DFT results

Crystal  Space group  Case  Functional  Remark  Result
Ca3HfZr2N6  C2/m  Hf vacancy defect (Vac_Hf)  r²SCAN with HSE06 band edges  further charges may be stable  (2+/4-) charge transition level above the VBM 0.85 eV; (2+/4-) charge transition level below the CBM 0.56 eV
4H-SiC  P63mc  B on Si's site next to interstitial F  r2SCAN  B_Si–F_i can rearrange into a lower defect  (0/2-) charge transition level above the VBM 1.74 eV
rhombohedral YOF  R-3m  interstitial Ru  r²SCAN with HSE06 band edges  -  (4+/3+) charge transition level above the VBM 0.32 eV; (4+/3+) charge transition level below the CBM 6.33 eV; (3+/2+) charge transition level above the VBM 2.02 eV; (3+/2+) charge transition level below the CBM 4.62 eV; (2+/+) charge transition level above the VBM 3.95 eV; (2+/+) charge transition level below the CBM 2.69 eV
Ba5Re3O15Cl  P63cm  O vacancy defect (Vac_O), site 12d at 0.13 0.39 0.94  r²SCAN with HSE06 band edges  further charges may be stable  (2+/+) charge transition level above the VBM 2.22 eV; (2+/+) charge transition level below the CBM 1.88 eV; (+/0) charge transition level above the VBM 2.99 eV; (+/0) charge transition level below the CBM 1.11 eV
diamond cubic Si  Fd-3m  C on Si's site next to Pt on Si's site  HSE06  -  (0/-) charge transition level above the VBM 0.95 eV; (0/-) charge transition level below the CBM 0.19 eV
ordered SrSe0.75S0.25  P4/mmm  Se vacancy defect (Vac_Se), site 1c at 0.5 0.5 0  r²SCAN+rVV10 with HSE06 band edges  further charges may be stable  (2+/+) charge transition level above the VBM 1.32 eV; (2+/+) charge transition level below the CBM 1.78 eV; (+/0) charge transition level above the VBM 2.60 eV; (+/0) charge transition level below the CBM 0.51 eV
Lu2ZrO5  Cmcm  Zr interstitial (Zr_i)  HSE06  -  (+/0) charge transition level above the VBM 4.84 eV; (+/0) charge transition level below the CBM 0.96 eV; (0/-) charge transition level above the VBM 5.46 eV; (0/-) charge transition level below the CBM 0.34 eV; (-/2-) charge transition level above the VBM 5.66 eV; (-/2-) charge transition level below the CBM 0.14 eV
3C-GaP  -  gallium–phosphorus divacancy (Vac_Ga–Vac_P)  HSE06  the host may rearrange around v_Ga–v_P(-4)  (3-/4-) charge transition level above the VBM 2.14 eV; (3-/4-) charge transition level below the CBM 0.10 eV